Computed values

| Formula | Space group | Case | Theory | Remark | Result |
|---|---|---|---|---|---|
| rhombohedral RbCl₃ | R3̄m | - | r2SCAN+rVV10 | - | formation energy from the elements -1.20 eV/atom |
| (101̄0) trigonal Mg₃Y₂Au₄ surface | P3̄m1 | 16.4 Å film | LDA | doubtful: the cells may differ in a second way, such as a distortion that only some of them made, so their differences needn't come from the stated change | work function Φ 3.68 eV |
| PdPS | P213 | (001) surface, 8.7 Å film | PBEsol | - | work function Φ 5.24 eV |
| (110) tetragonal La₃ZnIn₂ surface | P4/mmm | 10.6 Å film | BLYP | doubtful: it includes the strain energy of another functional's geometry | surface energy per unit area 0.62 J/m^2 |
| VP4 | C2/m | (001) surface, 19.5 Å film | r2SCAN-L | doubtful: it includes the strain energy of another functional's geometry | surface energy per unit area 1.30 J/m^2 |
| CaPtGe | Imm2 | (100) surface, 4.3 Å film | r2SCAN+rVV10 | doubtful | work function Φ 3.19 eV |
| tetragonal HfNb₂N | P4/nmm | - | PET-OMat-S (machine-learned potential) | - | mean atomic volume 15.3 A^3/atom |
| cubic Tl₂PtCl₆ | Fm3̄m | Fe at the Pt position (Fe_Pt), 1 in 4 | r2SCAN | - | a-axis length 9.816 Å; ⟨d_NN⟩ (dopant site, 6-fold coordination) 2.317 Å; relative change in volume per atom -0.871 % |
| cubic ReO₃ | - | As at the O position (As_O), 1 in 24 | HSEsol | - | density of states N(E) averaged over approximately E_F ± 0.4 eV 0.209 states/eV per atom |
| BaIrIn2 | Cmcm | (001) surface, 4.0 Å film | r2SCAN | - | work function Φ 3.37 eV |
| Ni₂SnSb | - | (010) film, about 10 Å thick (on the ordered crystal's own axes), with Au for the outermost Sn | HISS | - | work function Φ 4.90 eV |
| cubic V₂MoCr | Fm3̄m | neutral vanadium-on-Mo antisite defect, 32-atom cell, from the pure elements | MS-B86bl | doubtful: it includes the strain energy of another functional's geometry | formation enthalpy 0.18 eV |